* γ′-Ni3Al (space group Pm-3m), Au_{Al} defect, substituted fraction x = 1/8: DFT (LDA) (remark: doubtful) net spin moment of the cell 4.991 μB
* BeZn4S3Te2 (space group R3m), Ag_{Zn} defect (site 3 of 4), 25% Ag doping: DFT-r2SCAN (remark: doubtful) net spin moment of the cell 0.347 μB, largest spin moment on one atom 0.179 μB
* CaTlTeI, S substituting for I in a sheet, 1 in 9: DFT-PBEsol net spin moment of the cell 1 μB, largest spin moment on one atom 0.282 μB
* Sr4IrO6 (space group R-3c), Nb_{Ir} defect, substituted fraction x = 1/4: DFT-r2SCAN net spin moment of the cell 2 μB, largest spin moment on one atom 0.534 μB